| Crystal | Symmetry | Case | Theory | Average nearest-neighbor distance [Å] | Film thickness measured between the outermost atomic centers [Å] | Shortest nearest-neighbor distance [Å] |
|---|---|---|---|---|---|---|
| strontium tin sulfide (SrSnS₃) | #62 | (010) surface, 5.8 Å thick film | PBEsol | 2.523 | 6.548 | 2.340 |
| guanajuatite (bismuth selenide) | - | (001) surface, 22.9 Å thick film | PBE | 2.770 | 21.87 | 2.697 |